Compound	System	Functional	Remark	Result
gaseous RhHCl	name: chlorohydridorhodium	r2SCAN-D4//ωB97X-D3(BJ)	not checked against measurements; not a one-electron transition, so may not be a spectrum's first strong band	negative-ion vertical detachment energy 2.87 eV
the aqueous cleavage of the Ge-H bond of GeH(GeH3)2-H (a cluster model of germanium) by HCl	3 further explicit waters, etchant at 1 mol/L, its parts already together, direct path with no adduct	ωB97M-V/SMD//B3LYP-D4	this method missed its lab check	G(reactant complex) − G(separated reactants) at 25 °C 28.9 kJ mol⁻¹; ΔGTS relative to the free reactants at 25 °C (Ge–Cl formed, Ge–H broken, 2 H transferred) 115.9 kJ mol⁻¹; Gibbs energy ΔG of the post-reactive complex relative to the reactants at infinite separation (25 °C) -8.5 kJ mol⁻¹
gas-phase dissociative electron attachment e⁻ + SiMe2(OSiMe3)2 → (CH3)2SiOSi(CH3)2OSi(CH3)3 + CH3⁻	parent molecule: octamethyltrisiloxane	r2SCAN-D4//ωB97X-D3(BJ)	not checked against measurements	thermodynamic energy threshold E_thr at 0 K 3.80 eV
the aqueous cleavage of the Ta-O bond of TaO(OH)2-OTaO(OH)2 (a cluster model of Ta2O5) by HF with H3O⁺	3 further explicit waters, etchant at 1 mol/L, its parts already together, a path on which the metal first binds the new group	ωB97M-V/SMD//B3LYP-D4	this method missed its lab check; includes the metal's uptake of water; the metal may hold too few waters; forms with a further bridge, which can be much lower, were left out	Gibbs energy ΔG of the post-reactive complex relative to the reactants at infinite separation (25 °C) -98.3 kJ mol⁻¹